First-principles data

ferric molybdate (Pbcn, No. 60) / r2SCAN+U / ρ_calc 3.49 g/cm^3 / E_compound − E_competing phases -12 meV/atom
MgMnFeH6 (F-43m, No. 216) / r2SCANh / calculated electronic band gap 3.1 eV
Mn2AsTe (I-42d, No. 122), double counting: fixed, kelvin: 600 / r2SCAN+DMFT at 600 K with a fixed double counting, paramagnetic / band gap of the paramagnetic state from DMFT 0.0 eV / maximum persistent local magnetic moment along one axis in the paramagnetic state (DMFT) 4.04 Bohr magnetons / largest instantaneous local magnetic moment along one axis from DMFT 4.15 Bohr magnetons
CsMgBi (P4/nmm, No. 129) / G0W0 with spin-orbit coupling / calculated electronic band gap 0.9 eV
Sr4GeTe2 (I-42d, No. 122) / r2SCANh / magnetic moment per atom 0.0 μB/atom
LaYRu4Si4 (P4/nmm, No. 129) / r²SCAN / magnetic moment per atom 0.0 μB/atom
YAgSn2 (P4/mmm, No. 123), (111) slab, slab: large / the study of adsorption in BEEF-vdW (on RPBE's structures) / BEEF-vdW error estimate for E_ads(H) 0.11 eV / standard deviation σ_BEEF of the binding energy of adsorbed CO 0.12 eV / BEEF-vdW error estimate for the adsorption energy of H relative to that of CO 0.12 eV
Tb6FeSb2 (P-62m, No. 189), (0001) slab / r²SCAN / surface energy per unit area 1.1 J/m2
InGa3Sb2As2 (P2_1, No. 4) / r2SCAN+rVV10 / volume per atom 27 A^3/atom
Zn2Be2Se3S (Pmn2_1, No. 31) / HSE / calculated electronic band gap 3.7 eV
Rb2GaO2F (Pna2_1, No. 33) / r²SCAN / rigidity modulus 14 GPa / elastic modulus (E) 37 GPa
Li2CdSiTe4 (I-4, No. 82) / the study of doping limits (r2SCAN, against HSE06's band edges) / p-type doping limit above the VBM 0.67 eV / EC − EF at the n-type doping limit 1.11 eV / lower of the n-type and p-type doping limits 0.67 eV
ScNiRh2B (P4/mmm, No. 123) / RPA on RPBE's orbitals, for r2SCAN's lowest face / γ_RPA 2.51 J/m2
BeSi12N16 (P1, No. 1) / r²SCAN / ΔEf -1.1 eV atom⁻¹
LiGaGeSiN4 (Pc) / r²SCAN / volume per atom 10 A^3/atom
Cs3Lu2Sc7Te12 (C2/m, No. 12) / r2SCAN+rVV10 / rigidity modulus 25 GPa / elastic modulus (E) 64 GPa